First-principles data

Ge1 S4 Zn2 in I-42m
functional: AMSET (on r2SCAN's bands)
electron drift mobility in the photodiode: 123.1 cm²/Vs
μp in the photodiode: 11.9 cm²/Vs

ordered ZnTe0.5Se0.5 in P-4m2
functional: DFT-r2SCAN
electronic dielectric permittivity εel (r2SCAN meta-GGA): 7.18